Simulation summary

rev-vdW-DF2 predicts that an ordered monolayer of the phosphonic acid C8H19O3P (R-PO(OH)2 → RPO3H* + H*, R = octyl, H* on a surface anion) on bare α-Al2O3(0001) (3.41 molecules per nm², 2 per cell) (remark: this kind of calculation missed its lab check; such changes were mostly too negative; protons moved, so the layer isn't quite the equation's product; includes a rearrangement of the surface) has a work function change upon coating (vacuum level shift, no band bending) of 0.30 eV.
optB88-vdW on rev-vdW-DF2 geometries predicts that an ordered monolayer of the carboxylic acid C11H5F17O2 (R-COOH → RCOO* + ½ H2, R = 1H,1H,2H,2H-perfluorodecyl) on adsorbate-free Cu(100) surface (2.25 molecules per nm², 1 per cell) (remark: this kind of calculation missed its lab check; such changes were mostly too negative; noisy by about 0.05 eV) has a work function change upon coating of 0.16 eV.
optB88-vdW on rev-vdW-DF2 geometries predicts that an ordered monolayer of the phosphonic acid C11H25O3P (R-PO(OH)2 → RPO3H* + H*, R = undecyl, H* on a surface anion) on bare (001) surface of the monoclinic polymorph of HfO2 (3.79 molecules per nm², 1 per cell) (remark: this kind of calculation missed its lab check; such changes were mostly too negative; includes a rearrangement of the surface) has a work function change upon coating (vacuum level shift, no band bending) of -1.50 eV.
r2SCAN+rVV10 on rev-vdW-DF2 geometries gives an ordered monolayer of the aminosilane C22H49NSi (O-H* + R-SiMe2(NMe2) → O-SiMe2R* + HNMe2, R = octadecyl) on (0001)-oriented alpha-quartz SiO2 substrate with 9.7 geminal surface hydroxyls per nm² (2.44 molecules per nm², 2 per cell) (remark: this kind of calculation missed its lab check; such changes were mostly too negative) a work function change upon coating (vacuum level shift, no band bending) of -0.97 eV.
BEEF-vdW on rev-vdW-DF2 geometries predicts that an ordered monolayer of the thiol C11H24OS (R-SH → RS* + ½ H2, R = 11-hydroxyundecyl) on adsorbate-free W(110) surface (3.54 molecules per nm², 1 per cell) (remark: this kind of calculation missed its lab check; such changes were mostly too negative) has a work function change upon coating of -2.50 eV.
rev-vdW-DF2 predicts that an ordered monolayer of the phosphonic acid C11H23O3P (R-PO(OH)2 → RPO3H* + ½ H2, R = undec-10-enyl) on bare Mo(110) (4.09 molecules per nm², 2 per cell) (remark: this kind of calculation missed its lab check; such changes were mostly too negative) has a work function change upon coating of -2.29 eV.
rev-vdW-DF2 predicts that an ordered monolayer of the phosphonic acid C18H39O3P (R-PO(OH)2 → RPO3H* + H*, R = octadecyl, H* on a surface anion) on bare Cu2O(111) (4.84 molecules per nm², 3 per cell) (remark: this kind of calculation missed its lab check; such changes were mostly too negative; a non-stoichiometric surface may be more stable; not every molecule is bonded to the surface; protons moved, so the layer isn't quite the equation's product; includes a rearrangement of the surface) has a work function change upon coating (vacuum level shift, no band bending) of -1.17 eV.
BEEF-vdW on rev-vdW-DF2 geometries predicts that an ordered monolayer of the alkyne C10H18 (R-C≡CH → RCC* + ½ H2, R = octyl) on adsorbate-free Co(0001) surface (3.81 molecules per nm², 1 per cell) (remark: this kind of calculation missed its lab check; such changes were mostly too negative) has a work function change upon coating of -1.07 eV.
optB88-vdW on rev-vdW-DF2 geometries gives an ordered monolayer of the thiol C11H22S (R-SH → RS* + ½ H2, R = undec-10-enyl) on bare Ru(0001) (4.54 molecules per nm², 2 per cell) (remark: this kind of calculation missed its lab check; such changes were mostly too negative; noisy by about 0.05 eV) a work function change upon coating of -1.64 eV.